Relaxed structures from a DFT study of these cases, among others:
- a parallel bilayer of H-WTe2 on PtS2 in AbC AbA stacking; sites lettered from the bottom, anions in capitals, strained to a common lattice
- a parallel bilayer of H-WTe2 on PtS2 in AbC BcB stacking; sites lettered from the bottom, anions in capitals, strained to a common lattice
- a parallel bilayer of H-WTe2 on PtS2 midway between AbC AbA and AbC BcB stacking; sites lettered from the bottom, anions in capitals, strained to a common lattice
- a parallel bilayer of H-WTe2 on PtS2 in AbC CaC stacking; sites lettered from the bottom, anions in capitals, strained to a common lattice
- a parallel bilayer of H-WTe2 on PtS2 sliding from AbC AbA to AbC BcB stacking; sites lettered from the bottom, anions in capitals, strained to a common lattice
- a parallel bilayer of H-WTe2 on PtS2 with its upper layer shifted 1/6 of the cell's long diagonal from AbC CaC stacking; sites lettered from the bottom, anions in capitals, strained to a common lattice
- a parallel bilayer of H-WTe2 on PtS2 with its upper layer shifted 5/12 of the cell's long diagonal from AbC CaC stacking; sites lettered from the bottom, anions in capitals, strained to a common lattice
- a parallel bilayer of H-WTe2 on PtS2 with its upper layer shifted 7/12 of the cell's long diagonal from AbC CaC stacking; sites lettered from the bottom, anions in capitals, strained to a common lattice

They can include metastable forms, forms that only their symmetry keeps from distorting, and reference structures, such as a clean host or a free molecule. Many lattices were held, and may come from another functional.

A free-standing sheet (1 Pt, 2 S, 2 Te and 1 W atoms), relaxed in r2SCAN+rVV10:
6
Lattice="3.0603 -1.7669 0 3.0603 1.7669 0 0 0 24" pbc="T T F"
S 0 0 6.978
Pt 2.04 0 8.222
S 4.08 0 9.467
Te 4.08 0 13.417
W 0 0 15.221
Te 4.08 0 17.023

A free-standing sheet (1 Pt, 2 S, 2 Te and 1 W atoms), relaxed in r2SCAN+rVV10 with the layers' lateral shift held:
6
Lattice="3.0603 -1.7669 0 3.0603 1.7669 0 0 0 24" pbc="T T F"
S 0.001 0 7.116
Pt 2.042 0 8.361
S 4.078 0 9.605
Te 5.104 0 13.278
W 1.02 0 15.082
Te 5.098 0 16.884

A free-standing sheet (1 Pt, 2 S, 2 Te and 1 W atoms), relaxed in r2SCAN+rVV10:
6
Lattice="3.0603 -1.7669 0 3.0603 1.7669 0 0 0 24" pbc="T T F"
S 0 0 7.323
Pt 2.04 0 8.571
S 4.08 0 9.811
Te 0 0 13.072
W 2.04 0 14.874
Te 0 0 16.677

A free-standing sheet (1 Pt, 2 S, 2 Te and 1 W atoms), relaxed in r2SCAN+rVV10 with the layers' lateral shift held:
6
Lattice="3.0603 -1.7669 0 3.0603 1.7669 0 0 0 24" pbc="T T F"
S 0 0 7.284
Pt 2.039 0 8.532
S 4.082 0 9.773
Te 0.508 0 13.11
W 2.551 0 14.913
Te 0.511 0 16.715

A free-standing sheet (1 Pt, 2 S, 2 Te and 1 W atoms), relaxed in r2SCAN+rVV10 with the layers' lateral shift held:
6
Lattice="3.0603 -1.7669 0 3.0603 1.7669 0 0 0 24" pbc="T T F"
S 0.001 0 7.262
Pt 2.039 0 8.508
S 4.081 0 9.751
Te 1.02 0 13.132
W 3.061 0 14.936
Te 1.02 0 16.738

A free-standing sheet (1 Pt, 2 S, 2 Te and 1 W atoms), relaxed in r2SCAN+rVV10 with the layers' lateral shift held:
6
Lattice="3.0603 -1.7669 0 3.0603 1.7669 0 0 0 24" pbc="T T F"
S 0.001 0 7.29
Pt 2.04 0 8.536
S 4.08 0 9.78
Te 1.531 0 13.103
W 3.571 0 14.907
Te 1.528 0 16.71

A free-standing sheet (1 Pt, 2 S, 2 Te and 1 W atoms), relaxed in r2SCAN+rVV10:
6
Lattice="3.0603 -1.7669 0 3.0603 1.7669 0 0 0 24" pbc="T T F"
S 0 0 7.325
Pt 2.04 0 8.571
S 4.08 0 9.815
Te 2.04 0 13.068
W 4.08 0 14.873
Te 2.04 0 16.675

A free-standing sheet (1 Pt, 2 S, 2 Te and 1 W atoms), relaxed in r2SCAN+rVV10 with the layers' lateral shift held:
6
Lattice="3.0603 -1.7669 0 3.0603 1.7669 0 0 0 24" pbc="T T F"
S 6.119 0 7.124
Pt 2.039 0 8.369
S 4.083 0 9.613
Te 3.057 0 13.27
W 5.101 0 15.074
Te 3.064 0 16.876

A free-standing sheet (2 Te and 1 W atoms), relaxed in rev-vdW-DF2:
3
Lattice="3.0646 -1.7693 0 3.0646 1.7693 0 0 0 18" pbc="T T F"
Te 0 0 7.183
W 2.043 0 9
Te 0 0 10.817

A free-standing sheet (1 Pt, 2 S, 2 Te and 1 W atoms), relaxed in rev-vdW-DF2:
6
Lattice="3.0646 -1.7693 0 3.0646 1.7693 0 0 0 24" pbc="T T F"
S 0 0 7.005
Pt 2.043 0 8.259
S 4.086 0 9.515
Te 4.086 0 13.358
W 0 0 15.178
Te 4.086 0 16.995

A free-standing sheet (1 Pt, 2 S, 2 Te and 1 W atoms), relaxed in rev-vdW-DF2 with the layers' lateral shift held:
6
Lattice="3.0646 -1.7693 0 3.0646 1.7693 0 0 0 24" pbc="T T F"
S 0.001 0 7.139
Pt 2.045 0 8.395
S 4.083 0 9.649
Te 5.111 0 13.224
W 1.021 0 15.043
Te 5.104 0 16.86

A free-standing sheet (1 Pt, 2 S, 2 Te and 1 W atoms), relaxed in rev-vdW-DF2:
6
Lattice="3.0646 -1.7693 0 3.0646 1.7693 0 0 0 24" pbc="T T F"
S 0 0 7.376
Pt 2.043 0 8.636
S 4.086 0 9.885
Te 0 0 12.987
W 2.043 0 14.804
Te 0 0 16.622

A free-standing sheet (1 Pt, 2 S, 2 Te and 1 W atoms), relaxed in rev-vdW-DF2 with the layers' lateral shift held:
6
Lattice="3.0646 -1.7693 0 3.0646 1.7693 0 0 0 24" pbc="T T F"
S 0 0 7.325
Pt 2.041 0 8.584
S 4.088 0 9.834
Te 0.509 0 13.038
W 2.554 0 14.856
Te 0.512 0 16.673

A free-standing sheet (1 Pt, 2 S, 2 Te and 1 W atoms), relaxed in rev-vdW-DF2 with the layers' lateral shift held:
6
Lattice="3.0646 -1.7693 0 3.0646 1.7693 0 0 0 24" pbc="T T F"
S 0.001 0 7.293
Pt 2.042 0 8.55
S 4.086 0 9.803
Te 1.021 0 13.07
W 3.065 0 14.889
Te 1.021 0 16.706

A free-standing sheet (1 Pt, 2 S, 2 Te and 1 W atoms), relaxed in rev-vdW-DF2 with the layers' lateral shift held:
6
Lattice="3.0646 -1.7693 0 3.0646 1.7693 0 0 0 24" pbc="T T F"
S 0.001 0 7.321
Pt 2.043 0 8.577
S 4.085 0 9.832
Te 1.534 0 13.041
W 3.576 0 14.862
Te 1.53 0 16.678

A free-standing sheet (1 Pt, 2 S, 2 Te and 1 W atoms), relaxed in rev-vdW-DF2:
6
Lattice="3.0646 -1.7693 0 3.0646 1.7693 0 0 0 24" pbc="T T F"
S 0 0 7.352
Pt 2.043 0 8.609
S 4.086 0 9.864
Te 2.043 0 13.008
W 4.086 0 14.83
Te 2.043 0 16.647

A free-standing sheet (1 Pt, 2 S, 2 Te and 1 W atoms), relaxed in rev-vdW-DF2 with the layers' lateral shift held:
6
Lattice="3.0646 -1.7693 0 3.0646 1.7693 0 0 0 24" pbc="T T F"
S 6.128 0 7.148
Pt 2.041 0 8.403
S 4.089 0 9.658
Te 3.061 0 13.215
W 5.107 0 15.035
Te 3.068 0 16.852

A free-standing sheet (2 Te and 1 W atoms), relaxed in optB86b-vdW:
3
Lattice="3.0618 -1.7677 0 3.0618 1.7677 0 0 0 18" pbc="T T F"
Te 0 0 7.183
W 2.041 0 9
Te 0 0 10.817

A free-standing sheet (1 Pt, 2 S, 2 Te and 1 W atoms), relaxed in optB86b-vdW:
6
Lattice="3.0618 -1.7677 0 3.0618 1.7677 0 0 0 24" pbc="T T F"
S 0 0 7.002
Pt 2.041 0 8.258
S 4.082 0 9.515
Te 4.082 0 13.36
W 0 0 15.18
Te 4.082 0 16.997

A free-standing sheet (1 Pt, 2 S, 2 Te and 1 W atoms), relaxed in optB86b-vdW with the layers' lateral shift held:
6
Lattice="3.0618 -1.7677 0 3.0618 1.7677 0 0 0 24" pbc="T T F"
S 0.001 0 7.135
Pt 2.044 0 8.391
S 4.079 0 9.646
Te 5.106 0 13.228
W 1.02 0 15.047
Te 5.1 0 16.865

A free-standing sheet (1 Pt, 2 S, 2 Te and 1 W atoms), relaxed in optB86b-vdW:
6
Lattice="3.0618 -1.7677 0 3.0618 1.7677 0 0 0 24" pbc="T T F"
S 0 0 7.366
Pt 2.041 0 8.627
S 4.082 0 9.877
Te 0 0 12.996
W 2.041 0 14.814
Te 0 0 16.632

A free-standing sheet (1 Pt, 2 S, 2 Te and 1 W atoms), relaxed in optB86b-vdW with the layers' lateral shift held:
6
Lattice="3.0618 -1.7677 0 3.0618 1.7677 0 0 0 24" pbc="T T F"
S 0 0 7.317
Pt 2.039 0 8.577
S 4.084 0 9.829
Te 0.508 0 13.045
W 2.552 0 14.863
Te 0.512 0 16.681

A free-standing sheet (1 Pt, 2 S, 2 Te and 1 W atoms), relaxed in optB86b-vdW with the layers' lateral shift held:
6
Lattice="3.0618 -1.7677 0 3.0618 1.7677 0 0 0 24" pbc="T T F"
S 0.001 0 7.287
Pt 2.04 0 8.545
S 4.083 0 9.799
Te 1.02 0 13.075
W 3.063 0 14.894
Te 1.02 0 16.712

A free-standing sheet (1 Pt, 2 S, 2 Te and 1 W atoms), relaxed in optB86b-vdW with the layers' lateral shift held:
6
Lattice="3.0618 -1.7677 0 3.0618 1.7677 0 0 0 24" pbc="T T F"
S 0.001 0 7.316
Pt 2.041 0 8.573
S 4.081 0 9.829
Te 1.532 0 13.045
W 3.573 0 14.866
Te 1.529 0 16.683

A free-standing sheet (1 Pt, 2 S, 2 Te and 1 W atoms), relaxed in optB86b-vdW:
6
Lattice="3.0618 -1.7677 0 3.0618 1.7677 0 0 0 24" pbc="T T F"
S 0 0 7.347
Pt 2.041 0 8.605
S 4.082 0 9.862
Te 2.041 0 13.012
W 4.082 0 14.834
Te 2.041 0 16.651

A free-standing sheet (1 Pt, 2 S, 2 Te and 1 W atoms), relaxed in optB86b-vdW with the layers' lateral shift held:
6
Lattice="3.0618 -1.7677 0 3.0618 1.7677 0 0 0 24" pbc="T T F"
S 6.122 0 7.143
Pt 2.039 0 8.399
S 4.085 0 9.655
Te 3.058 0 13.219
W 5.103 0 15.039
Te 3.066 0 16.856

A free-standing sheet (1 Pt and 2 S atoms), relaxed in LDA:
3
Lattice="3.0279 -1.7482 0 3.0279 1.7482 0 0 0 17" pbc="T T F"
S 0 0 7.271
Pt 2.019 0 8.5
S 4.037 0 9.729

A free-standing sheet (1 Pt, 2 S, 2 Te and 1 W atoms), relaxed in LDA:
6
Lattice="3.0279 -1.7482 0 3.0279 1.7482 0 0 0 24" pbc="T T F"
S 0 0 7.053
Pt 2.019 0 8.282
S 4.037 0 9.513
Te 4.037 0 13.35
W 0 0 15.149
Te 4.037 0 16.947

A free-standing sheet (1 Pt, 2 S, 2 Te and 1 W atoms), relaxed in LDA with the layers' lateral shift held:
6
Lattice="3.0279 -1.7482 0 3.0279 1.7482 0 0 0 24" pbc="T T F"
S 0 0 7.199
Pt 2.021 0 8.429
S 4.035 0 9.659
Te 5.049 0 13.203
W 1.009 0 15.003
Te 5.044 0 16.8

A free-standing sheet (1 Pt, 2 S, 2 Te and 1 W atoms), relaxed in LDA:
6
Lattice="3.0279 -1.7482 0 3.0279 1.7482 0 0 0 24" pbc="T T F"
S 0 0 7.498
Pt 2.019 0 8.736
S 4.037 0 9.96
Te 0 0 12.902
W 2.019 0 14.699
Te 0 0 16.498

A free-standing sheet (1 Pt, 2 S, 2 Te and 1 W atoms), relaxed in LDA with the layers' lateral shift held:
6
Lattice="3.0279 -1.7482 0 3.0279 1.7482 0 0 0 24" pbc="T T F"
S 0 0 7.426
Pt 2.016 0 8.661
S 4.039 0 9.887
Te 0.503 0 12.975
W 2.524 0 14.774
Te 0.506 0 16.572

A free-standing sheet (1 Pt, 2 S, 2 Te and 1 W atoms), relaxed in LDA with the layers' lateral shift held:
6
Lattice="3.0279 -1.7482 0 3.0279 1.7482 0 0 0 24" pbc="T T F"
S 0.001 0 7.385
Pt 2.017 0 8.618
S 4.037 0 9.847
Te 1.009 0 13.015
W 3.029 0 14.815
Te 1.008 0 16.613

A free-standing sheet (1 Pt, 2 S, 2 Te and 1 W atoms), relaxed in LDA with the layers' lateral shift held:
6
Lattice="3.0279 -1.7482 0 3.0279 1.7482 0 0 0 24" pbc="T T F"
S 0.001 0 7.417
Pt 2.019 0 8.65
S 4.036 0 9.881
Te 1.515 0 12.981
W 3.534 0 14.784
Te 1.512 0 16.581

A free-standing sheet (1 Pt, 2 S, 2 Te and 1 W atoms), relaxed in LDA:
6
Lattice="3.0279 -1.7482 0 3.0279 1.7482 0 0 0 24" pbc="T T F"
S 0 0 7.452
Pt 2.019 0 8.684
S 4.037 0 9.917
Te 2.019 0 12.945
W 4.037 0 14.75
Te 2.019 0 16.546

A free-standing sheet (1 Pt, 2 S, 2 Te and 1 W atoms), relaxed in LDA with the layers' lateral shift held:
6
Lattice="3.0279 -1.7482 0 3.0279 1.7482 0 0 0 24" pbc="T T F"
S 6.055 0 7.215
Pt 2.017 0 8.446
S 4.04 0 9.677
Te 3.025 0 13.186
W 5.046 0 14.986
Te 3.031 0 16.784

A free-standing sheet (1 Pt, 2 S, 2 Te and 1 W atoms), relaxed in r2SCAN+rVV10 with the layers' lateral shift held:
6
Lattice="3.0603 -1.7669 0 3.0603 1.7669 0 0 0 24" pbc="T T F"
S 3.061 1.766 7.198
Pt 2.04 -0.002 8.444
S 4.081 0.003 9.687
Te 1.02 0.438 13.196
W 3.061 0.442 15
Te 1.02 0.445 16.802
